Rh2Pd3 [I4/mmm] | r²SCAN (remark: without LO-TO splitting) | top zone-centre optical mode: 222 1/cm
CoMoN2 [P63/mmc, no. 194] | HSE06 | max. atomic spin moment m_s: 2.621 μB
BeCd2ZnS4 [R3m, no. 160] | r2SCAN+D3(BJ) | mean electronic dielectric constant ε_∞: 5.387 | directionally averaged long-wavelength refractive index: 2.321 | linear birefringence (e-ray index minus o-ray index): 0.069
BeCd3TeS3 [R3m, no. 160], on the lattice of BeHg3TeS3 | HSE12 | calculated band-gap energy: 2.30 eV
CsRbHOBr [Cm] | r²SCAN (remark: without LO-TO splitting) | top zone-centre optical mode: 3790 1/cm
Al2Ga2NAs3 [Cm] | PBE0 | calculated band-gap energy: 0.93 eV
Al2SbBi [P-4m2, no. 115] | PET-OMAD-S (machine-learned potential) | elastic stiffness coefficient c44: 33.45 GPa | Voigt-Reuss-Hill Poisson ratio ν_VRH: 0.263 | polycrystalline longitudinal elastic wave velocity v_l: 3.960 km/s | isotropic aggregate V_S: 2.244 km/s | θ_D from the mean sound velocity: 237.9 K
ZnNi2V2O8 [Cmce, no. 64] | PBEsol | enthalpy of formation: -1.74 eV/atom
FeRuB2 [Imm2, no. 44] | MACE-MPA-0 (machine-learned potential) (remark: without LO-TO splitting) | top zone-centre optical mode: 717 1/cm
LaAgTe [P4/nmm], -0.75% uniaxial strain along [100] | r²SCAN | lowest zone-centre optic mode frequency (negative when imaginary): 34.85 1/cm
LaYO2 [R-3m] | LDA | elastic stiffness coefficient c44: 41.04 GPa | Voigt-Reuss-Hill Poisson ratio ν_VRH: 0.317 | polycrystalline longitudinal elastic wave velocity v_l: 5.627 km/s | isotropic aggregate V_S: 2.910 km/s | θ_D from the mean sound velocity: 357.3 K
ordered Cs1.5Rb0.5CuP [Pm, no. 6] | MS-PBEl | enthalpy of formation: -0.24 eV/atom